With PBEsol against the same mixture relaxed again, we obtain for Hf2W3Tc2Zn in P4/mmm, No. 123 (compare: mixture) an energy above the competing phase assemblage at the GGA-PBEsol level of 74 meV atom⁻¹. Calculations on ZnBe2S3 in P42/mnm with r2SCAN+rVV10 yield a magnetization M of 0.0 μB per atom.